Within vdW-DF2, a CoPdNi2(110) slab in P4/mmm, tetragonal (t_film = 5.4 Å) (remark: doubtful: it includes the strain energy of another functional's geometry) is found to have an E_surf of 1.41 J m⁻².